We ran PET-OMat-S (machine-learned potential) on monoclinic Ta<sub>2</sub>HfC<sub>3</sub> (C2/m) and found that its formation energy per atom is -0.8 eV/atom.

We ran rev-vdW-DF2 on orthorhombic AlB<sub>5</sub>N<sub>4</sub>P<sub>2</sub> (Amm2) and found that its formation energy per atom is -0.2 eV/atom.

We ran rVV10 on monoclinic V<sub>3</sub>TiO<sub>8</sub> (P2/m) and found that its formation energy per atom is -2.7 eV/atom.

We ran PET-OMat-S (machine-learned potential) on monoclinic Zn<sub>4</sub>Pb<sub>7</sub>BaS<sub>12</sub> (Pm) and found that its formation energy per atom is -0.7 eV/atom.

When YB6 (Pm-3m) is calculated with PBEsol, the formation energy per atom is -0.4 eV/atom.

We ran PBE on Nb8Ni2GaSi (P422) (remark: doubtful: it includes the strain energy of another functional's geometry) and found that its formation energy per atom is -0.3 eV/atom.

When Er3Cr2GeSi2 (Cmcm) is calculated with PBE, the formation energy per atom is -0.6 eV/atom.

We ran PET-OMat-S (machine-learned potential) on orthorhombic Ni<sub>5</sub>Co<sub>4</sub>Fe<sub>2</sub>Mn (Pmmm) and found that its formation energy per atom is 0.0 eV/atom.

When cubic NiCu<sub>3</sub> (Pm-3m) is calculated with LAK (remark: doubtful: it includes the strain energy of another functional's geometry), the formation energy per atom is 0.1 eV/atom.

When trigonal Bi<sub>5</sub>SbTe<sub>6</sub> (P3m1) is calculated with PET-MAD-S 1.6+D3(BJ) (machine-learned potential), the formation energy per atom is -0.2 eV/atom.

When orthorhombic AlTiB<sub>4</sub> (Pmmm) is calculated with PET-OMat-S (machine-learned potential), the formation energy per atom is -0.5 eV/atom.

We ran r2SCAN on FeCo2Ni4Cu (Pmm2) (remark: doubtful: it includes the strain energy of another functional's geometry) and found that its formation energy per atom is 0.0 eV/atom.

When cubic NiVSi (F-43m) is calculated with AM05 (remark: doubtful: it includes the strain energy of another functional's geometry), the formation energy per atom is -0.3 eV/atom.

We ran LDA on hexagonal WSeTe (P-6m2) and found that its formation energy per atom is -0.3 eV/atom.

When Hf2Si4CGe5 (P3m1) is calculated with PBE, the formation energy per atom is 0.3 eV/atom.

When hexagonal BiCd<sub>3</sub>PAs<sub>2</sub> (P-6m2) is calculated with PBEsol (remark: doubtful: it includes the strain energy of another functional's geometry), the formation energy per atom is 0.1 eV/atom.

When orthorhombic MoNbGe<sub>2</sub>Si<sub>2</sub> (F222) is calculated with PET-OMat-S (machine-learned potential), the formation energy per atom is -0.3 eV/atom.

We ran PBE on PtGe3SeSTe2 (Pm, monoclinic) and found that its formation energy per atom is -0.1 eV/atom.

We ran PBE on tetragonal TaScBa<sub>2</sub>O<sub>6</sub> (P4/mmm) and found that its formation energy per atom is -3.2 eV/atom.

When monoclinic NbCl<sub>5</sub> (niobium(V) chloride) (P2<sub>1</sub>/c) is calculated with PBE+D3(BJ), the formation energy per atom is -1.3 eV/atom. As measured, NbCl5 (C2/m) has a formation enthalpy of -797.1 kJ/mol, or -1.377 eV/atom (298 K).

When orthorhombic InB<sub>3</sub>N<sub>4</sub> (Imm2) is calculated with WC (remark: doubtful: it includes the strain energy of another functional's geometry), the formation energy per atom is -0.3 eV/atom.

When hexagonal Al<sub>3</sub>V<sub>2</sub>Hf<sub>3</sub> (P6<sub>3</sub>/mcm) is calculated with MACE-MPA-0 (machine-learned potential), the formation energy per atom is -0.3 eV/atom.

We ran PBEsol on orthorhombic Cu<sub>2</sub>NiRu<sub>2</sub> (Immm) and found that its formation energy per atom is 0.1 eV/atom.

When WGeSi (C2/m) is calculated with BLYP (remark: doubtful: it includes the strain energy of another functional's geometry), the formation energy per atom is 0.3 eV/atom.